First-principles data

tetragonal germanium dioxide, complex formed by O-site N and Ge-site Ga, charge +4, C1 symmetry, local vibrational mode: the 2nd highest of 2 found about its light atoms, mainly a stretch of O-N by RPBE at r2SCAN's lattice (remark: its lab check passed, but had no case like this) → ν_harm 1130 cm-1
Si dangling bond with three O back-bonds plus an added S atom near the interface between SiO2 and Si(110), in the amorphous SiO2, 4.3 Å away from interface 2 by HISS (remark: one site in one model; the site was built around H, so may be tight; a lower structure may be missing; not checked against measurements) → passivation reaction energy (negative if exothermic) exchanging atoms with orthorhombic S8 (Fermi level at mid-gap of Si) -0.48 eV, defect passivation reaction energy from H2S evolving H2, exothermic negative, EF at midgap of Si 0.02 eV
α-alumina [R-3c, No. 167], Al-site W, M_tot = 0 μ_B at q = -3, M_tot = 1 μ_B at q = -4 by HISS (remark: one charge is never the lowest (negative U); an unsure charge correction; one vibration describes it poorly; a lower state was found; from an extrapolated curve; such barriers missed their lab check, and real ones can be far lower) → Marcus electron-capture barrier, q = -3 0.10 eV
amorphous In-Ga-Zn oxide (In:Ga:Zn = 1:2:1), Zn atom (neighbours O at 1.91, 1.96, 2.04 and 2.05 Å; nearest metal Ga at 2.98 Å; 2.41 Å from the defect) at interstitial H (charge +1; as a hydroxyl; nearest metals Zn at 2.4 Å, Ga at 2.5 Å, In at 2.7 Å, Zn at 2.8 Å and Zn at 2.9 Å) by HSE06 on r2SCAN geometries (remark: such values missed their lab check; a learned potential made the glass) → QCC C_Q for Zn-67 27.0 MHz, asymmetry parameter η of the electric field gradient tensor 0.48
bimolecular gas-phase abstraction step CH3 + IrCl(CO)3 → CH3Cl + Ir(CO)3 by transition-state theory with Eckart tunneling on PW6B95-D3(BJ)//ωB97X-D3(BJ) (remark: not checked against measurements; strong spin-orbit coupling is left out) → base-10 logarithm of the limiting high-pressure rate constant k∞ in cm³ molecule⁻¹ s⁻¹ at 100 °C -20.7, base-10 logarithm of the limiting high-pressure rate constant k∞ in cm³ molecule⁻¹ s⁻¹ at 200 °C -18.9, base-10 logarithm of the limiting high-pressure rate constant k∞ in cm³ molecule⁻¹ s⁻¹ at 300 °C -17.8, base-10 logarithm of the limiting high-pressure rate constant k∞ in cm³ molecule⁻¹ s⁻¹ at 400 °C -16.9
monoclinic HfO2 [P21/c], Sc on Hf's site next to Si on Hf's site, charge 0, spin 1/2, about C1 symmetry, nucleus: Hf with 7 O at 2.05 to 2.24 Å, 3.1 Å from the atom with the most spin by HSE06 (remark: a lower, rearranged state exists) → spin-up minus spin-down electron count in the atom's Voronoi cell -0.004 electrons, d-orbital spin population in the atom's PAW sphere -0.004 electrons
Cl on O's site in amorphous In-Ga oxide (In:Ga = 1:1), at an O site originally bonded to Ga at 1.85 Å, Ga at 1.88 Å, Ga at 2.04 Å by HSE06 (relaxed in HSE06) (remark: a learned potential made the glass; not checked against measurements; one site in one model) → Fermi level, counted upwards from the conduction band minimum, at which the ion takes two electrons and parts into a neutral O vacancy and a distant ion (charge +1) 0.59 eV
AlH(CH3)2 adsorbed on Al/Sc-terminated Al3Sc(111) precovered with 2.5 (MeCp) per nm², A = 2.03 nm² by rev-vdW-DF2 (remark: this method missed its lab check on clean surfaces; the surface itself rearranges; the layer rearranges into a higher form than its reference, and a lower one may exist; may include a further rebuilding of the surface) → adsorption energy E_ads (negative = bound) -1.23 eV
an extra H atom in amorphous Ta4N, mean over cells, without zero-point energy by RPBE on rescaled r2SCAN geometries (remark: not checked against measurements; a learned potential made the glass) → energy of solution per solute atom at the most favorable site with respect to gas-phase H2 -0.36 eV
amorphous indium-zinc oxide (1:3 In:Zn), In atom (with a share of the trapped electrons; neighbours O at 2.14, 2.15, 2.26 and 2.42 Å; nearest metal In at 2.84 Å; 2.02 Å from the defect) at an O vacancy holding one H (charge -1; as H on metal; the missing O was bonded to 3 In and 1 Zn; nearest metals In at 1.6 Å, In at 2.0 Å, Zn at 2.3 Å, In at 2.7 Å and In at 3.6 Å) by r2SCAN (remark: a learned potential made the glass; it may ionize in a larger cell; metals trap two of the electrons, and in HSE06 such forms are almost never as stable as charge +1) → ns(defect) − ns(no defect) within the same atom's sphere 0.11
cubic ordered In0.25Al0.75P [P-43m, No. 215], P-site B, atomically ordered alloy by r2SCAN with HSE06 band edges → most positive thermodynamically stable charge state 1 e, lowest stable charge state -2 e
monocation [Cd(C2H7O7P2)(H2O)4]⁺ in water solution, octahedral, singlet, ligand bound by 1 alcohol OH and 1 phosphoryl O, protonated at coordinated alcohol O and phosphoryl O ×3; ligand, in any protonation state: 1-hydroxyethane-1,1-diphosphonate by ωB97M-V/SMD//B3LYP-D4 with 12 explicit outer waters → summed IAO partial charge of the outer waters 0.47 e
gallium nitride (GaN), complex formed by Ga-site Sn and Ga-site Li, charge -1, Cs symmetry, local vibrational mode: the 8th highest of 9, in a phonon gap by r2SCAN → mode kinetic energy fraction on the defect Li 0.28, fraction of the mode's kinetic energy on an N atom 2.00 Å from the defect's Li (larger fraction of 2 such atoms) 0.20, fraction of the mode's kinetic energy on an N atom 2.00 Å from the defect's Li (smaller fraction of 2 such atoms) 0.17, fraction of the mode's kinetic energy on a nearby Ga atom 0.06, inclination to the c axis of the motion of the lithium atom in the defect 86 °
conversion of adsorbed MoBr4 and adsorbed SiCl3 into adsorbed MoBr3 and adsorbed SiBrCl3 on Si-terminated Mo5Si3(110) by harmonic transition-state theory on rev-vdW-DF2 (remark: this method missed its lab check on barriers; the path's real top is probably higher; only an estimate, as no saddle converged) → log10 of the forward rate constant in s⁻¹ at 200 °C, per site at unit coverages 2.1, log10 of the forward rate constant in s⁻¹ at 300 °C, per site at unit coverages 3.9, log10 of the forward rate constant in s⁻¹ at 400 °C, per site at unit coverages 5.2, log10(k_rev/s⁻¹) at 300 °C, per site at unit coverages 0.5
hydrogen-occupied oxygen vacancy (one H) in a-In-Ga-Zn-O, metal atomic ratio In:Ga:Zn = 4:2:3 by HSE06 (relaxed in HSE06) (remark: a learned potential made the glass; not checked against measurements; in r2SCAN it would probably ionise first at some sites) → site-to-site variation (standard deviation) of the lowest single-step migration energy, H moving among metals at charge +1 0.52 eV
second transition state of Ge-Si bond rupture in GeH(SiH3)(OH)-SiH3, modelling SiGe, by OH⁻(aq) with N(CH3)4⁺(aq), 3 further explicit waters, etchant at 1 mol/L, its parts already together, direct path with no adduct; at this point: H transfer by B3LYP-D4/C-PCM → length of the Ge–Si bond to the leaving group 4.130 Å, magnitude of the imaginary frequency ν‡ 1130 cm-1
cadmium telluride (CdTe), complex formed by Cd-site Na and Te-site Cl, charge 0, C3v symmetry, local vibrational mode: the highest of 2, shared by the defect's Cl and Na by r2SCAN (remark: the cell may be too small) → isotope shift of the harmonic wavenumber for ³⁷Cl in place of ³⁵Cl at the defect's Cl -1.3 cm-1
amorphous Si2N2O with 1.7 NH2/nm², 3.4 OH/nm² and 3.4 NH/nm², after uptake of 3.4 HCl/nm², removal of one surface atom as H2O(g), cell area 1.18 nm² by RPBE//r2SCAN+rVV10 (remark: not checked against measurements; a rebuilt layer, which a real surface needn't reach; an upper bound; one patch of a glass that a learned potential made; the starting surface has a lower form) → lowest removal energy found among the sites, with any ligands supplied by the surface 1.00 eV
amorphous indium-gallium oxide (1:5 In:Ga), Ga atom (bonded to 4 O; to 5 O without the defect; 2.17 Å from the defect) at an O vacancy (charge 0; the missing O was bonded to 3 Ga; nearest metals Ga at 1.7 Å, Ga at 2.2 Å, Ga at 2.2 Å, Ga at 3.4 Å and Ga at 3.5 Å) by r2SCAN (remark: not checked against measurements; a learned potential made the glass; includes a lasting rearrangement of the glass; with the core hole its sign may differ) → Ga 1s XPS binding energy shift (initial-state approximation) referenced to the mean of all Ga sites in the defect-free film 0.24 eV, defect-induced initial-state shift in the Ga 1s binding energy of the same atom 0.38 eV
Si(SiH3)3–Br + HF reaction in water (Si–Br cleavage, cluster model of Si following a halogen etch), associative attack at 1 molar etchant, with 4 more water molecules included explicitly by ωB97M-V/C-PCM//B3LYP-D4 (remark: this method missed its lab check; no saddle was found, so a constrained structure stands in for it) → Gibbs free energy of TS2 (Si–Br bond cleavage) relative to the separated reactants at 25 °C 1.9 kJ/mol
tetragonal strontium titanate, Ti-site Ag, charge -1, spin 1, about C1 symmetry, nucleus: Sr with 12 O at 2.60 to 2.98 Å, 3.37 Å from the atom with the most spin, mean of 4 alike by DD-PBE0 on HSE06 geometries (remark: some of the distortion may be the host's own) → ⁸⁷Sr quadrupole coupling e²Qq/h -8.17 MHz, spin-up minus spin-down electron count in the atom's Voronoi cell -0.002 electrons
a free-standing (001) film of 6 cation layers cut from polar orthorhombic (Pca21) ZrO2, polar axis c, 1×2 cell, with 2 × (OH⁻ added on the positive face and H⁺ added on the negative face), doped with 2 Lu for Zr and 1 O vacancy per 53 Å² cell, dopants in the outermost cation layer at the polarization's positive face by one-shot HSE06 on r2SCAN+rVV10 orbitals and geometries (remark: not checked against measurements) → Lu solution energy with bixbyite Lu2O3 as source and monoclinic ZrO2 as sink -0.066 eV per Lu
Co interstitial in a-MgAl2O4, charge state -1, averaged over the lowest-energy site in each cell by r2SCAN (remark: a learned potential made the glass) → atoms-in-molecules (AIM) charge on Co -0.54 e, N↑ − N↓ 2 μ_B
amorphous phase of In-Ga-Zn-O with 10:1:1 cation stoichiometry, O atom (neighbours Ga at 1.91 Å (which has 4 O), In at 2.11 Å (5 O), In at 2.26 Å (6 O), In at 2.30 Å (6 O)), defect-free, melt-quenched sample 6 by HSE06 ΔSCF on r2SCAN geometries (remark: not checked against measurements; a learned potential made the glass) → O 1s core-level shift (CLS) from the mean O binding energy in the pristine film 0.45 eV